Q: What does DFT (r2SCAN) give for H_i-C_i in 4H-SiC (space group P6_3mc, No. 186) (spin state with total moment 0 μB for defect charge +1 and 1 μB for defect charge 0) (remark: this method missed its lab check)?
A: The charge-state transition level (+1/0) referenced to the VBM is 0.96 eV and the charge-state transition level (+1/0) under the CBM is 1.64 eV.

Q: What does DD-r2SCAN give for F_N-Cd_Ga in wurtzite GaN (most stable configuration of each charge state) (remark: not checked against measurements)?
A: The charge-state transition level (+1/−1) referenced to the VBM is 3.32 eV, the ∂(ε(+1/-1) − E_VBM)/∂P is 0 meV/GPa and the d[EC − ε(+1/-1)]/dP is 38 meV/GPa.

Task: estimate the DD-RSH-CAM result for the Fe_i defect in gamma-InSe (remark: a lower state may be missing; less sure for a partly filled d or f shell; a charge may not be stable; this method missed its lab check).
Answer: charge-state transition level (+2/+1) referenced to the VBM 1.20 eV, charge-state transition level (+2/+1) under the CBM 0.25 eV, charge-state transition level (+1/0) referenced to the VBM 1.35 eV and charge-state transition level (+1/0) under the CBM 0.10 eV

Task: estimate the r2SCAN+rVV10 with HSE06 band edges result for the Cl_S defect in ordered GeSe0.25S0.75 (space group P-1, No. 2) (ordered alloy, Wyckoff position 2i, coordinated by 3 Ge at an average distance of 2.44 Å) (remark: this method missed its lab check).
Answer: charge-state transition level (+1/−1) referenced to the VBM 1.31 eV and charge-state transition level (+1/−1) under the CBM 0.31 eV

Q: What does DD-r2SCAN give for Mg_Al-C_N in w-AlN (most stable configuration of each charge state) (remark: the spin is unsure; not checked against measurements)?
A: The charge-state transition level (0/−1) referenced to the VBM is 1.75 eV, the ∂(ε(0/-1) − E_VBM)/∂P is 0 meV/GPa and the d[EC − ε(0/-1)]/dP is 44 meV/GPa.

Q: What does hybrid DFT (HSE06) give for V_As-Be_Al in cubic AlAs (most stable configuration of each charge state) (remark: not checked against measurements)?
A: The charge-state transition level (+2/0) referenced to the VBM is 0.67 eV, the ∂(ε(+2/0) − E_VBM)/∂P is -92 meV/GPa and the d[EC − ε(+2/0)]/dP is 71 meV/GPa.

Task: estimate the hybrid DFT (HSE06) result for the W_C defect in C (space group Fd-3m, No. 227) (M_tot = 1 μ_B at q = -1, M_tot = 0 μ_B at q = -2, metastable state at q = -1).
Answer: charge-state transition level (−1/−2) referenced to the VBM 3.28 eV and charge-state transition level (−1/−2) under the CBM 2.02 eV

Task: estimate the G₀W₀@r2SCAN + r2SCAN+rVV10 relaxation energies result for the Pd_Mo defect in 3R-MoS2 (space group R3m, No. 160) (remark: less sure for a partly filled d or f shell; a charge may not be stable; a lower state may be missing; not converged with the cell's size; not checked against measurements).
Answer: charge-state transition level (−1/−2) referenced to the VBM 1.28 eV

Q: What does DD-r2SCAN give for C on O's site next to F on O's site in α-quartz SiO2 (space group P3221) (net spin 0 μB at charge +1 and 1 μB at charge 0)?
A: The charge-state transition level (+1/0) referenced to the VBM is 2.93 eV and the charge-state transition level (+1/0) under the CBM is 7.65 eV.

Task: estimate the hybrid DFT (HSE06) result for the C_Cu defect in Cu2O (space group Pn-3m, No. 224) (remark: spin-orbit coupling matters here, and is left out; a charge may not be stable).
Answer: charge-state transition level (+2/+1) referenced to the VBM 0.18 eV and charge-state transition level (+2/+1) under the CBM 1.85 eV

Task: estimate the hybrid DFT (HSE06) result for the As_i defect in ordered Mg0.125Zn0.875Se (space group F-43m, No. 216) (ordered alloy) (remark: a lower state may be missing; a charge may not be stable; the host's gap may be too narrow; this method missed its lab check).
Answer: charge-state transition level (+1/0) referenced to the VBM 1.53 eV, charge-state transition level (+1/0) under the CBM 0.97 eV, charge-state transition level (0/−1) referenced to the VBM 1.74 eV and charge-state transition level (0/−1) under the CBM 0.75 eV

Task: estimate the G₀W₀@r2SCAN + r2SCAN relaxation energies result for Re on Al's site in CuAu-ordered GaAlAs2 (space group P-4m2) (an ordered alloy) (remark: spin-orbit coupling matters here, and is left out; less sure for a partly filled d or f shell; not converged with the cell's size; not checked against measurements).
Answer: charge-state transition level (+1/0) referenced to the VBM 0.69 eV

Task: estimate the PBEsol on r2SCAN geometries result for a single interstitial In atom in a-CaMgSi2O6 (ground-state site in each structural model, averaged over models) (remark: not checked against measurements; a learned potential made the glass).
Answer: charge-state transition level (+3/+1) referenced to the VBM 1.71 eV and charge-state transition level (+1/0) referenced to the VBM 3.87 eV

Task: estimate the hybrid DFT (HSE06) result for the Ni_Ge defect in cristobalite-like GeSe2 (space group I-42d, No. 122) (remark: less sure for a partly filled d or f shell; the host's gap may be too narrow; this method missed its lab check).
Answer: charge-state transition level (0/−1) referenced to the VBM 0.47 eV, charge-state transition level (0/−1) under the CBM 1.98 eV, charge-state transition level (−1/−2) referenced to the VBM 1.20 eV and charge-state transition level (−1/−2) under the CBM 1.25 eV

Task: estimate the DD-r2SCAN result for H_i-Si_Zn in wurtzite ZnO (spin state with total moment 1 μB for defect charge +2 and 0 μB for defect charge +1) (remark: one charge is never the lowest (negative U); the pair isn't bound at some charges).
Answer: charge-state transition level (+2/+1) referenced to the VBM 1.60 eV and charge-state transition level (+2/+1) under the CBM 1.75 eV

Task: estimate the G₀W₀@r2SCAN + r2SCAN relaxation energies result for the Cu_i defect in inverse spinel Zn2SnO4 (space group P4_122, No. 91) (remark: a lower state may be missing; less sure for a partly filled d or f shell; an unsure finite-size correction; the carriers may be the host's own; a charge may not be stable; the host's gap may be too narrow; not converged with the cell's size; not checked against measurements).
Answer: charge-state transition level (+3/+2) referenced to the VBM 0.37 eV

Q: What does G₀W₀@r2SCAN + r2SCAN relaxation energies give for the Ir_Si defect in zircon-type ZrSiO4 (remark: spin-orbit coupling matters here, and is left out; less sure for a partly filled d or f shell; the host's gap may be too narrow; not converged with the cell's size; not checked against measurements)?
A: The charge-state transition level (+2/+1) referenced to the VBM is 1.60 eV, the charge-state transition level (+1/0) referenced to the VBM is 2.41 eV, the charge-state transition level (0/−1) referenced to the VBM is 4.18 eV and the charge-state transition level (−1/−2) referenced to the VBM is 4.94 eV.

Q: What does hybrid DFT (HSE06) give for Sc_Hf-Mg_Hf in monoclinic HfO2 (space group P2_1/c, No. 14) (most stable configuration of each charge state) (remark: the pair may not be bound; its two charges lie on unlike sites or axes; not checked against measurements)?
A: The charge-state transition level (−1/−3) referenced to the VBM is 1.65 eV, the ∂(ε(-1/-3) − E_VBM)/∂P is 12 meV/GPa and the d[EC − ε(-1/-3)]/dP is -11 meV/GPa.

Task: estimate the DFT (r2SCAN) result for Ta on Hf's site next to interstitial H in HfZrO4 (space group Pc) (net spin 1 μB at charge +1 and 0 μB at charge 0, in a metastable form at charge +1) (remark: one charge is never the lowest (negative U); this method missed its lab check).
Answer: charge-state transition level (+1/0) referenced to the VBM 2.15 eV and charge-state transition level (+1/0) under the CBM 2.32 eV

Q: What does hybrid DFT (HSE06) give for N on O's site in amorphous Ga-Zn oxide (Ga:Zn = 2:1) (mean over 7 sites with 2 Ga + 1 Zn around the replaced O) (remark: a learned potential made the glass; not checked against measurements, and a related check on crystals missed)?
A: The charge-state transition level (+1/−1) referenced to the VBM is 1.80 eV.

Task: estimate the DFT (r2SCAN) result for Si_Al-Ga_Al in α-Al2O3 (most stable configuration of each charge state) (remark: its two charges lie on unlike sites or axes; not checked against measurements).
Answer: charge-state transition level (+1/−1) referenced to the VBM 6.19 eV, ∂(ε(+1/-1) − E_VBM)/∂P 34 meV/GPa and d[EC − ε(+1/-1)]/dP 15 meV/GPa

Q: What does G₀W₀@r2SCAN + r2SCAN relaxation energies give for the Pd_Al defect in ordered AlSb0.125As0.875 (space group F-43m, No. 216) (ordered alloy, 16e site, first shell of 3 As and 1 Sb atoms, mean neighbour distance 2.49 Å) (remark: less sure for a partly filled d or f shell; a lower state may be missing; not converged with the cell's size; not checked against measurements)?
A: The charge-state transition level (+1/0) referenced to the VBM is 0.43 eV and the charge-state transition level (0/−1) referenced to the VBM is 1.11 eV.

Q: What does hybrid DFT (HSE06) give for Zn_Ga-N_O in InGaZnO4 (space group P2/m, No. 10) (ordered-cation cell, O site, neighbours 2 Ga + 2 Zn, d_avg = 1.99 Å, M = 2 μB (q = +2), M = 1 μB (q = +1), metastable at q = +2) (remark: one charge is never the lowest (negative U))?
A: The charge-state transition level (+2/+1) referenced to the VBM is 1.12 eV and the charge-state transition level (+2/+1) under the CBM is 1.90 eV.

Q: What does hybrid DFT (HSE06) give for Pt_Si-B_Si in c-Si (most stable configuration of each charge state)?
A: The charge-state transition level (+1/0) referenced to the VBM is 0.29 eV, the ∂(ε(+1/0) − E_VBM)/∂P is -9 meV/GPa and the d[EC − ε(+1/0)]/dP is -9 meV/GPa.